{"formula": "tetragonal FeNNi", "sg": "P4/mmm", "xc": "r2SCAN meta-GGA", "density [g/cm³]": 7.31, "energy above competing phases [meV/atom]": 96, "cohesive energy [eV/atom]": 4.73, "states at Fermi level [per eV per atom]": 0.58}
{"formula": "MgNiGe", "sg": "Pnma", "xc": "r2SCAN meta-GGA", "density [g/cm³]": 5.76, "energy above competing phases [meV/atom]": -29, "cohesive energy [eV/atom]": 3.78, "states at Fermi level [per eV per atom]": 0.39}
{"formula": "tetragonal CeNb3O9", "sg": "I4mm", "xc": "r2SCAN meta-GGA", "density [g/cm³]": 4.74, "cohesive energy [eV/atom]": 6.74}
{"formula": "tetragonal Ba2ClInO3", "sg": "P4/nmm", "xc": "r2SCAN+rVV10", "density [g/cm³]": 5.90, "energy above competing phases [meV/atom]": -31, "cohesive energy [eV/atom]": 5.08}